Simulation summary

thermal ALD of Rh on Rh(100) from Rh(hfac)(CO)2, then N2H4, doses: 10 Pa for 2 s then 100 Pa for 10 s, with 5 s purges, hfac: hexafluoroacetylacetonate; a mean-field microkinetic model on r2SCAN+rVV10//rev-vdW-DF2 (worse than guessing on published processes) (remark: this model missed its lab check; the model has no sink for the precursor's carbon, so any that stays limits growth; no growth of Rh, with solid C favoured; that may be false, as this functional puts deposition too far uphill); net areal density of Rh atoms added per cycle at 100 °C 0.00 atoms/nm²; net areal density of Rh atoms added per cycle at 200 °C 0.0097 atoms/nm²; net areal density of Rh atoms added per cycle at 300 °C 0.14 atoms/nm²